Calculated properties

Compound	Method	Remark	Molar reaction enthalpy ΔrH at T = 298 K [kJ/mol]
insertion Ti(CH3)Cl3(g) + SiCl2(g) → Ti(SiCl3)(CH3)Cl2(g)	PBE0-D3(BJ)//ωB97X-D3(BJ)	the same calculation in ωB97M-V missed its lab check on transition metals' reaction enthalpies	-69.3